Simulation summary

the reaction MoO2Br2* + SiH3* → MoO2Br* + SiH3Br* on Mo(110) / harmonic transition-state theory on rev-vdW-DF2 (remark: this method missed its lab check on barriers; a much lower path may exist; only an estimate, as no saddle converged; further bonds break past the saddle) / log₁₀(k_1/s⁻¹), forward step, per site with θ = 1 for each adsorbed reactant, T = 200 °C -36.0 / log₁₀(k_1/s⁻¹), forward step, per site with θ = 1 for each adsorbed reactant, T = 300 °C -27.1 / log₁₀(k_1/s⁻¹), forward step, per site with θ = 1 for each adsorbed reactant, T = 400 °C -20.9 / 300 °C reverse rate constant per site at unit coverages, log10(k/s⁻¹) -18.5
the reaction SiHI2* → SiI2* + H* on Si-terminated C54-TiSi2(111) / RPBE//rev-vdW-DF2 (remark: not checked against measurements) / reaction energy with each species adsorbed separately -0.03 eV
sublimation 1/2 Cu2(C11H23N2O)2(s) → CuC11H23N2O(g) (C11H23N2O has SMILES CC(C)N=C([N-]C(C)C)OC(C)(C)C), molecular solid, SG Pbca, 4 f.u./cell / r2SCAN-D4//rev-vdW-DF2 (remark: the same calculation in rev-vdW-DF2 missed its lab check on differences between like compounds) / static sublimation energy without vibrational contributions 318.1 kJ/mol / subl. enthalpy (298 K) 311.0 kJ/mol
elementary step CH₂CHCHCH₂O* + O* → CH₂CHCCH₂O* + OH* on Ru(101̄5) / rev-vdW-DF2 / C–H distance in the transition state, breaking bond 1.41 Å / H···O distance in the TS geometry (bond making) 1.23 Å / modulus of the imaginary harmonic frequency of the transition structure on a rigid slab 1392 cm-1 / Q_ads^TS (Bader, net) -1.53 e / zero-point energy correction to the forward activation energy -0.21 eV
InGaZnO4 (P2/m), Rh on Ga's site, with its cations ordered, net spin 2 μB at charge 0 and 1 μB at charge -1 / HSE (remark: such energies were too low in their lab check) / vertical excitation energy from the defect level to the CBM, initial charge state -1 1.10 eV / vertical emission energy for radiative hole capture at charge state -1 1.92 eV
polar o-ZrO₂ with 3.12% of the cations replaced by Sr and 1.56% of the O sites left vacant as compensation, (111) film, biaxial strain ε = +1%, one Zr₃₁SrO₆₃ quasirandom cell, lowest-lying unconstrained +P to −P path found, 32 f.u. / r2SCAN+rVV10 (remark: not checked against measurements) / energy barrier to polarisation reversal, ΔE_b 24.4 meV per formula unit
magnesium film strained to the in-plane lattice constant of bare TaC(100), 3 monolayers / r2SCAN+rVV10 / Φ 3.70 eV / nearest-neighbour distance between first-layer atoms and substrate C atoms 2.23 Å / unsigned Hirshfeld spin moment per atom in the outermost layer 0.00 μB
pair of neutral Co and Pt atoms in vacuum, lowest-lying state found, measured from the free-atom dissociation limit / scalar-relativistic Hartree-Fock (remark: not checked against measurements; lacks spin-orbit coupling, which matters here) / pair interaction energy at an interatomic distance of 1.6 Å 11.25 eV / pair interaction energy at an interatomic distance of 1.8 Å 4.394 eV / pair interaction energy at an interatomic distance of 2 Å 1.281 eV
HfO₂ (amorphous, 6.7 surface OH per nm²), surface O atom (bonded to 2 Hf, and to B of the adsorbate; 1.8 Å below the adsorbate-free surface's top heavy atom) beside intact adsorbed BF3, 0.84 nm⁻² coverage / r2SCAN+rVV10 (remark: one small patch, and a learned potential made the glass; a bond of the surface opens) / distance from O to its nearest bonded Hf neighbour 2.14 Å / O-Hf bond length (max) 2.15 Å / O–B bond length to the adsorbate 1.43 Å
scission of surface-bound P(CH₃)₃ into surface-bound P(CH₃)₂ and CH₃ on Cu(111) / r2SCAN+rVV10//rev-vdW-DF2 (remark: the same calculation in rev-vdW-DF2 missed its lab check) / activation energy from the adsorbed reactant 1.66 eV / transition-state energy referenced to the vapour-phase reactant -0.11 eV
reaction GeH₂(OH)₂(g) → GeH₂(OH)(g) + OH(g) / r2SCAN-D4//ωB97X-D3(BJ) (remark: not checked against measurements) / bond cleavage energy at 0 K 4.27 eV
gaseous Cu(acac)(NH3)⁺, doublet, cation of: (acetylacetonato)(ammine)copper / ωB97X-D3(BJ) / shortest center-to-ligand Cu-O distance 1.803 Å / longest Cu(center)–O(ligand) distance 1.868 Å / distance between Cu and N 1.981 Å / narrowest N–Cu–O angle 98 degrees / maximum N-Cu-O angle 162 degrees / O-Cu-O bond angle 99 degrees